- gas-phase dissociation BCl2(NEtMe) → BCl2 + NEtMe: r2SCAN-D4//ωB97X-D3(BJ) (remark: not checked against measurements) D_0 4.93 eV
- gas-phase dissociation Co(CO)(NO)(CNMe) → Co(CO)(NO) + CNMe, CNMe: methyl isocyanide: r2SCAN-D4//ωB97X-D3(BJ) (remark: not checked against measurements) D_0 1.98 eV